Simulation summary

hydroxylated monoclinic ZrO2(-111), with 4.5 bridging OH per nm², MoO2Cl2 adsorbed, 1.33 nm² cell / optB88-vdW//r2SCAN+rVV10 (remark: not checked against measurements; includes a rearrangement of the surface) / adsorption energy for molecular (undissociated) adsorption, negative if favourable -2.38 eV